First-principles data

With scalar-relativistic LDA, we obtain for the Pt–Pt pair (neutral atoms, isolated) (lowest electronic state found, classical scattering, repulsive part of the potential, vs. center-of-mass energy) (remark: not checked against measurements) a cross section for momentum transfer at an energy of 100 eV of 5.49 Å², a cross section for momentum transfer at an energy of 300 eV of 3.74 Å², a cross section for momentum transfer at an energy of 1000 eV of 2.27 Å² and a cross section for momentum transfer at an energy of 3000 eV of 1.34 Å².

With scalar-relativistic PBE0, we obtain for an isolated neutral Ne–Ge atom pair (lowest electronic state found, classical scattering, repulsive part of the potential, vs. center-of-mass energy) (remark: not checked against measurements) a cross section for momentum transfer at an energy of 100 eV of 2.71 Å², a cross section for momentum transfer at an energy of 300 eV of 1.62 Å², a cross section for momentum transfer at an energy of 1000 eV of 0.766 Å² and a cross section for momentum transfer at an energy of 3000 eV of 0.348 Å².